At the r²SCAN+SOC level, tetragonal CuAg2Co [No. 123] shows a density of states within about 0.2 eV of the Fermi energy of 0.388 states/eV per atom, a highest spin moment of any atom of 2.074 μB and a largest single-atom μ_orb (magnitude) of 0.083 μB. At the HSE level, monoclinic Co4AsP3S4 [No. 8] (remark: doubtful) shows a calculated VBM–CBM gap of 0.99 eV.